At the HSE06 level, InAlNSb (P3m1) shows a calculated band gap of 0.00 eV.

According to r2SCAN+D3(BJ), Pt3Se4Te2 (P3m1, No. 156) (at 2 GPa) has an a-axis lattice constant of 3.842 Å, a c lattice constant of 14.84 Å, a D_calc of 10.13 g/cm^3, an average nearest-neighbour interatomic distance of 2.566 Å, a min. Se–1NN distance of 2.533 Å and a maximum distance from Se to its first-shell neighbors of 2.560 Å.

At the r²SCAN level, scandium(III) telluride (Sc2Te3) (R-3c, No. 167) shows a formation energy per atom of -1.42 eV atom⁻¹.

At the HSE06 level, SrFeCoSi2 (I-4m2, No. 119) (biaxially strained by +2.25% in the (001) plane) shows a lowest optical-branch frequency at the BZ center (negative for an imaginary mode) of 139.5 cm⁻¹.

At the SCAN level, Al3P2As (I-4m2) (+1.5% biaxial strain in the (001) plane) shows a V/N of 21.5 Å3/atom.

At the PET-OMAD-S (machine-learned potential) level, Nb3Se (Pm-3n, No. 223) shows a polycrystalline shear modulus in the Voigt-Reuss-Hill approximation of 80.80 GPa, a Young's modulus (Voigt–Reuss–Hill average) of 207.4 GPa, a stiffness matrix element C11 of 279.8 GPa, a stiffness matrix element C12 of 99.87 GPa, a stiffness matrix element C44 of 75.21 GPa and a maximum zone-centre phonon frequency ω_max of the modelled cell of 260.1 cm⁻¹.

At the GGA-PBEsol level, ScZr3N (Pm-3m, No. 221) shows a formation energy per atom of -0.81 eV atom⁻¹.

According to r²SCAN, Ag2PbCl4 (C2/m, No. 12) has an effective mass of electrons of 0.75 mₑ.